hybrid DFT (HSE06) gives triclinic BaAg2VSeS3 (space group P1) a calculated least direct gap of 0.38 eV.
r2SCAN+U+rVV10 predicts that triclinic Cu2PuCl8 (space group P-1) has a calculated least direct gap of 1.01 eV and a calculated band gap with spin-orbit coupling of 0.87 eV.
hybrid DFT (HSE06) gives Cs2Mg3MoF12 (space group C2/m) a calculated least direct gap of 2.36 eV.
hybrid DFT (HSE06) predicts that triclinic K2Np3O8(TeO3)2 (space group P-1) has a calculated least direct gap of 3.36 eV.
hybrid DFT (HSE06) predicts that cubic Fr2KYBr6 (space group Fm-3m) has a calculated least direct gap of 5.40 eV, a calculated band gap with spin-orbit coupling of 5.29 eV and a calculated least direct gap with spin-orbit coupling of 5.29 eV.
hybrid DFT (HSE06) gives orthorhombic K2LiScP2 (space group Ibam) a calculated least direct gap of 2.03 eV and a calculated band gap with spin-orbit coupling of 2.01 eV.
hybrid DFT (HSE06) predicts that monoclinic CaPu2Cl8 (space group C2/m) has a calculated least direct gap of 3.45 eV.
hybrid DFT (HSE06) predicts that Rb2KUCl8 (space group P2/m) has a calculated least direct gap of 2.11 eV.
hybrid DFT (HSE06) predicts that orthorhombic CoInGaO4 (space group Imma) has a calculated least direct gap of 2.44 eV.
hybrid DFT (HSE06) gives monoclinic Li5GaGe2O8 (space group P21) a calculated least direct gap of 5.04 eV and a calculated band gap with spin-orbit coupling of 5.04 eV.
hybrid DFT (HSE06) predicts that BaSnP2Se8 (space group P-3) has a calculated least direct gap of 0.84 eV, a calculated band gap with spin-orbit coupling of 0.64 eV and a calculated least direct gap with spin-orbit coupling of 0.73 eV.
hybrid DFT (HSE06) predicts that monoclinic In2ZrI4Cl2 (space group C2/m) has a calculated least direct gap of 2.67 eV, a calculated band gap with spin-orbit coupling of 2.15 eV and a calculated least direct gap with spin-orbit coupling of 2.52 eV.
hybrid DFT (HSE06) gives monoclinic barium carbonate (BaCO3) (space group C2/c) a calculated least direct gap of 6.49 eV and a calculated band gap with spin-orbit coupling of 6.34 eV.
hybrid DFT (HSE06) predicts that Rb2S2O3·H2O (space group C2/m) has a calculated least direct gap of 4.91 eV and a calculated band gap with spin-orbit coupling of 4.81 eV.
hybrid DFT (HSE06) predicts that monoclinic Ca3MoO6 (space group P21/c) has a calculated least direct gap of 4.00 eV and a calculated band gap with spin-orbit coupling of 3.79 eV.
hybrid DFT (HSE06) gives triclinic CsSb2Se4 (space group P-1) a calculated least direct gap of 1.95 eV, a calculated band gap with spin-orbit coupling of 1.55 eV and a calculated least direct gap with spin-orbit coupling of 1.90 eV.